Simulation summary

DD-r²SCAN run on 4H-SiC (P6₃mc, No. 186), Ir at the Si position, Si(h) site, total magnetization 2 μ_B (q = -1) and 3 μ_B (q = -2) finished: (−1/−2) defect level above the top of the valence band = 2.93 eV, (−1/−2) defect level below the bottom of the conduction band = 0.57 eV
r²SCAN+rVV10//rev-vdW-DF2 run on elementary step cyclo[CH(O)CH₂CH₂CHCHCH]* → cyclo[CCH(O)CH₂CH₂CHCH]* + H* on the Ru(101̄1) surface (remark: not checked against measurements) finished: reaction energy E_rxn, non-interacting separate adsorbates = -0.35 eV
HSE06 ΔSCF on r²SCAN+rVV10 geometries run on dried amorphous SiO2, with strained, exposed Si and 1.4 free OH per nm², N atom (in C3H8N; bonded to 2 C, and to Si of the surface; accepting an H bond from O) of reacted Hf(NEtMe)4 (split into C6H16HfN2 (on O and Si) and 2 × C3H8N (on Si)), coverage 0.69 per nm² (remark: its lab check passed, but had no case like this; one small patch, and a learned potential made the glass; the surface is metastable, as it has a lower form; other products may be lower) finished: nitrogen 1s ionisation energy referred to the adsorbate-free surface's vacuum level after calibration against a single measured line = 404.17 eV
CCSD(T)//ωB97X-D3(BJ) run on the gas-phase ion-pair formation e⁻ + H2CN → HCN⁺ + H⁻ + e⁻, parent molecule: methaniminyl radical (remark: not checked against measurements) finished: thermochemical threshold at 0 K = 13.89 eV
transition-state theory on PBEsol with r²SCAN+rVV10's prefactor run on single Cu adatom on Ta(110) covered by one pseudomorphic Mo layer (remark: not checked against measurements; the added element's arrangement is assumed) finished: site-to-site jump frequency per path along the easiest direction at 25 °C = 9.8e+06 s⁻¹, site-to-site jump frequency per path along the easiest direction at 100 °C = 1.1e+08 s⁻¹, site-to-site jump frequency per path along the easiest direction at 250 °C = 1.7e+09 s⁻¹, site-to-site jump frequency per path along the easiest direction at 400 °C = 7.8e+09 s⁻¹
rev-vdW-DF2 with HSE06 band edges run on Al₇BN₈ (Cm, No. 8), O at the N position, ordered alloy structure, 2a position with a local environment of 1 B and 3 Al at distances averaging 1.83 Å, each μ fixed at its elemental reference value (remark: a lower state may be missing; not checked against measurements) finished: defect formation enthalpy with the Fermi energy at midgap = -2.79 eV, lowest-formation-energy charge state at midgap = 1 e
DD-RSH-CAM run on monoclinic HfO₂, Au at the Hf position finished: distance between Au and its nearest neighbor O in the +1 charge state = 1.93 Å, off-centre displacement of the Au atom at charge +1 = 0.29 Å, distance between Au and its nearest neighbor O in the -1 charge state = 1.93 Å, off-centre displacement of the Au atom at charge -1 = 0.80 Å, distance between Au and its nearest neighbor O in the -2 charge state = 2.04 Å, off-centre displacement of the Au atom at charge -2 = 0.67 Å
r²SCAN + one-dimensional multiphonon theory with HSE06 coupling run on InGaZnO₄ (P2/m, No. 10), vacancy–vacancy defect pair (V_O–V_O), cation-ordered structure, O site coordinated by 2 Ga + 2 Zn (mean distance 1.99 Å) and O site coordinated by 2 Ga + 2 Zn (mean distance 1.99 Å), total magnetic moment 1 μB for q = +1 and 0 μB for q = 0, metastable configuration at q = +1 (remark: one charge is never the lowest (negative U); other routes probably dominate; such values missed their lab check badly, and real capture can be far faster) finished: direct NMP electron capture cross section, 300 K, charge state +1 = 1.1e-17 cm²
HSE06-D3(BJ)//r²SCAN+rVV10 run on amorphous MoO₃, OH coverage 4.1 nm⁻² (native MoOx model), reaction O-[C6H11]* + HfCl4 → O-HfCl3* + [C6H11]Cl at a full inhibitor layer of 3-hexyne (bound by hexyne + H* → C6H11*; 2.7 per nm²), supercell area of 1.46 nm² (remark: not checked against measurements; from a constrained structure, not a true saddle; its electronic state is in doubt; one patch of a glass that a learned potential made; other bonds change too) finished: transition-state level, with the zero of energy at the separated reactants = -0.97 eV, transition-state energy relative to the adsorbed state = -0.02 eV
rev-vdW-DF2 run on reaction CH₃C(C)C(CH)CH₃* → CH₃C(C)CCH₃* + CH* on Ru/Si-terminated CsCl-type RuSi(110) (remark: not checked against measurements) finished: reaction energy E_rxn, non-interacting separate adsorbates = 0.35 eV
HSE06 on r²SCAN geometries run on a-GaZnO (Ga:Zn = 5:1), Ga atom (bonded to 5 O at 1.90 to 2.00 Å), quenched sample no. 1, free of defects (remark: such values missed their lab check; a learned potential made the glass; the sign means little, as η is near 1) finished: gallium-71 quadrupolar coupling C_Q = -16.1 MHz
DFT-r2SCAN run on theta-Al₂O₃, N–vacancy defect pair (N_O–V_Al), charge +3, at a 3-fold site of O, Cs symmetry, local vibrational mode: the highest of 2 finished: KE(defect N)/KE(mode) = 0.71, fraction of the mode's kinetic energy on an O atom 1.33 Å from the defect's N (larger fraction of 2 such atoms) = 0.12, fractional contribution to the mode's kinetic energy from the smaller contributor of 2 oxygen atoms 1.33 Å from the defect's nitrogen = 0.11
RPBE-D3//r²SCAN+rVV10 run on HF adsorbed on GaN(0001), with OH on three in four of the top Ga atoms and H2O on the rest, coverage 0.95 per nm², intact (remark: not checked against measurements; the slab has an unscreened polarization field; the surface is metastable, as it has a lower form) finished: E_ad (negative values indicate attraction to the surface) = -0.71 eV
r²SCAN+rVV10 run on Cu (111), bare, reaction [C11H19O2]* + Hf(NMe2)4 → NMe2* + [C11H19O2]Hf(NMe2)3* (Hf(NMe2)4 = tetrakis(dimethylamido)hafnium) at a full inhibitor layer of 2,2,6,6-tetramethyl-3,5-heptanedione (enol) (bound by Hthd → C11H19O2* + ½ H2; 1.3 per nm²), supercell area of 1.48 nm² (remark: not checked against measurements; an unconfirmed saddle) finished: transition-state level, with the zero of energy at the separated reactants = -1.29 eV
RPBE//r²SCAN+rVV10 run on W(110) with its terrace covered by 3.5 Cl per nm², etch step *WO + *Cl → WOCl(g) (the W is an adatom, and takes Cl from the terrace), cell area 1.13 nm² (remark: not checked against measurements) finished: energy change of the surface reaction up to the adsorbed products, without desorption = -0.88 eV, reaction energy, final state the adsorbed product in its most stable form found = -1.03 eV
PBEsol on r²SCAN+rVV10 geometries run on O-site vacancy defect within a 180° ferroelectric domain wall lying in the (101̄0) plane of wurtzite ZnO, zigzag inversion domain wall IDB*, defect charge 0, one defect in every 101 Å² of wall plane (remark: not checked against measurements) finished: defect-to-DW binding energy (positive means attraction) = 0.087 eV, absolute domain-to-domain energy difference of the defect = 0.001 eV
HSE06-D3(BJ)//r²SCAN+rVV10 run on Si(100)-(2×1):F with one F on each dimer atom, etch step (*Si)SiF3 + F2(g) → *SiF + SiF4(g) (F2 breaking the last Si-Si back bond; once the site has reacted with 2 F2; Ge in place of one of the site's Si neighbours), cell area 1.18 nm² (remark: not checked against measurements) finished: E_rxn, isolated reactants to isolated products = -7.47 eV
detailed balance with unit sticking on rev-vdW-DF2 run on SiH3Cl adsorbed on Si-terminated C49-TiSi2(021) (axes a < c < b) (remark: this method missed its lab check on binding energies) finished: base-10 logarithm of the desorption rate constant in s⁻¹ at 200 °C = 12.1, base-10 logarithm of the desorption rate constant in s⁻¹ at 300 °C = 12.7, base-10 logarithm of the desorption rate constant in s⁻¹ at 400 °C = 13.1
PBEsol on rescaled r²SCAN geometries run on Nb (Im3̄m, No. 229), vacancy-trapped carbon, C at a site neighboring 6 Nb (remark: not checked against measurements) finished: ZPE-uncorrected E_bind(C_i–vacancy) with attraction taken as positive = 0.41 eV, C–vacancy binding energy (relative to interstitial C, positive for attraction, with r2SCAN ZPE correction) = 0.41 eV
r²SCAN on HSE06 geometries run on β-Si₃N₄, B at the Si position, charge 0, spin 1/2, about Cs symmetry, nucleus: B with 4 N at 1.57 to 1.74 Å, part of the defect, 1.74 Å from the atom with the most spin (remark: in a test radical the isotropic part was over 25% off the all-electron value) finished: isotropic ¹¹B hyperfine coupling constant = -14.6 MHz, axial part b of the boron-11 hyperfine tensor (where A∥ = a + 2b) = 1.33 MHz
r²SCAN+rVV10 run on a 4-layer stack of MoSe2 in AbA BcB CaC BcB stacking, sites lettered from the bottom, anions in capitals (remark: not checked against measurements) finished: interlayer binding energy per interface = 21.70 meV/Å²
r²SCAN+rVV10 run on Mo (110), bare, reaction MoO2Cl2 → MoO2Cl* + Cl* at a full inhibitor layer of methanethiol (bound by MeSH → CH3S* + ½ H2; 7.8 per nm²), supercell area of 1.54 nm² (remark: not checked against measurements; an inhibitor lifts off the surface, over an unknown barrier; an unconfirmed saddle; includes a rearrangement of the surface; the adsorbed precursor is ionized, so this holds only at about one per cell; the inhibitors move aside, over an unknown barrier) finished: transition-state energy relative to the adsorbed state = 0.96 eV
DFT-PBEsol run on layered hexagonal (held flat) GaN with Mg on 16.7% of the cation sites and Zr on 16.7% of the cation sites, stress-free, one quasi-random Ga32Mg8Zr8N48 cell (remark: not checked against measurements) finished: a lattice parameter = 3.437 Å, lattice constant c = 4.598 Å
DFT-HSE06 run on (Mg, Nb)-codoped w-GaN with Mg on 25% and Nb on 12.5% of cation sites, relaxed lattice parameters and positions (zero stress), one Ga₃₀Mg₁₂Nb₆N₄₈ SQS, no configurational averaging (remark: not checked against measurements) finished: a lattice parameter = 3.266 Å, lattice constant c = 5.221 Å
ωB97M-V without VV10//ωB97X-D3(BJ) run on gaseous ZnMe(NiPr2), name: (diisopropylamido)(methyl)zinc finished: dipole moment μ = 0.32 D
DFT-r2SCAN run on a-InGaO (In:Ga = 1:5), O atom (bonded to 3 Ga; 3.57 Å from the defect) at interstitial H (charge -1; as a hydroxyl; nearest metals Ga at 2.6 Å, Ga at 2.6 Å, Ga at 2.7 Å, Ga at 2.8 Å and Ga at 2.8 Å) (remark: not checked against measurements; a learned potential made the glass; metals trap two of the electrons, and in HSE06 such forms are almost never as stable as charge +1; includes a lasting rearrangement of the glass; without the cell's charged background, about 0.2 eV higher per unit of positive charge; with the core hole its sign may differ) finished: initial-state ΔBE(O 1s) vs. the O mean in the defect-free film = -0.18 eV, O 1s binding energy shift in the initial-state approximation, relative to the same atom without the defect = -0.02 eV
r²SCAN+rVV10 run on antipolar orthorhombic (Pbca) HfO2 with Sr on 3.12% of the cation sites and compensating vacancies on 1.56% of the O sites, clamped to the polar phase's (001) plane at -1% biaxial strain, in its own lowest orientation, one quasi-random Hf31SrO63 cell finished: effective coordination number of strontium = 6.3, mean interatomic distance from Sr to its bonded neighbors = 2.439 Å, effective coordination number of hafnium = 6.7, mean interatomic distance from Hf to its bonded neighbors = 2.124 Å, effective coordination number of oxygen = 3.4, mean interatomic distance from O to its bonded neighbors = 2.124 Å
r²SCAN+rVV10 run on AlN, layered hexagonal, buckling suppressed by constraint, cation-site dopants Ca (12.5%) and Si (12.5%), relaxed lattice parameters and positions (zero stress), one Al₃₆Ca₆Si₆N₄₈ SQS, no configurational averaging (remark: not checked against measurements) finished: energy relative to the wurtzite-type (B4) structure = 273.6 meV per formula unit
r²SCAN with semicore states run on amorphous In-Ga-Zn oxide (In:Ga:Zn = 5:1:3), O atom (bonded to 2 In and 1 Zn at 2.00 to 2.05 Å), defect-free, quenched sample 2 (remark: such values missed their lab check; a learned potential made the glass; the sign means little, as η is near 1) finished: electric quadrupole coupling constant C_Q of the O-17 nucleus = -3.70 MHz
DD-RSH-CAM run on tetragonal PbTiO3 (P4mm), Si on Pb's site (remark: a lower state may be missing) finished: lowest stable charge state q = 0.00 e
optB88-vdW//rev-vdW-DF2 run on C₂H₂(ads) → 2 CH(ads) on Al₃Ti(110) with Al termination (remark: the same calculation in rev-vdW-DF2 missed its lab check) finished: energy barrier for the surface reaction from the adsorbed initial state = 0.70 eV, apparent activation barrier, referenced to the gas-phase reactant = -1.52 eV
LAK on r²SCAN geometries run on a-In–Ga–Zn–O with cation ratio In:Ga:Zn = 1:3:6, O atom (bonded to 1 Ga and 3 Zn; 2.73 Å from the defect) at an O vacancy (charge 0; the missing O was bonded to 1 Ga and 3 Zn; nearest metals Zn at 1.5 Å, Zn at 1.6 Å, Zn at 1.9 Å, Ga at 2.6 Å and Zn at 3.1 Å) (remark: such values missed their lab check; a learned potential made the glass; includes a lasting rearrangement of the glass) finished: electric quadrupole coupling constant C_Q of the O-17 nucleus = -3.08 MHz